Computed values

Mn2Pd3Al (P2/m) was studied in DFT (r2SCAN), where its elastic constant C11 equals 269 GPa, its elastic constant C12 equals 110 GPa, its elastic constant C13 equals 74.8 GPa, its elastic constant C22 equals 226 GPa, its elastic constant C23 equals 105 GPa and its elastic constant C33 equals 256 GPa.

Ba2Ni3 (#164) was studied in r2SCAN+rVV10, where its elastic constant C11 equals 101 GPa, its elastic constant C12 equals 35.9 GPa, its elastic constant C13 equals 6.3 GPa, its elastic constant C33 equals 39.8 GPa, its elastic constant C44 equals 0.0 GPa and its elastic constant C14 equals -0.2 GPa.

Ca3CoNb2O9 (P21/c) was studied in r2SCAN+U, where its elastic constant C46 equals -3.9 GPa.

Within DFT (r2SCAN), Zr3GeB (#63) is found to have an elastic constant C44 of 87.3 GPa, an elastic constant C55 of 99.7 GPa and an elastic constant C66 of 104 GPa.